Computed values

* Sc3IrSe3 [Pm-3m]: DFT-r2SCAN crystallographic density Dx 6.02 g/cm^3, energy relative to the most stable decomposition products 393 meV atom⁻¹, cohesive energy 5.16 eV/atom
* (OF2)(SF6) [P1]: HSE06+D3 E_form -1.31 eV/atom